compound	symmetry	case	theory	remark	result
Cu1 O2 Zn1	P3m1, trigonal	-	MACE-MPA-0 (machine-learned potential)	-	lowest optical phonon at the zone centre (negative if imaginary) 67.95 cm⁻¹
As1 Bi1 Ga1 In1	P3m1, trigonal	(11-20) surface plane, 8.7 Å slab	PBE+D3(BJ)	doubtful: it includes the strain energy of another functional's geometry	surface energy 0.5 J/m²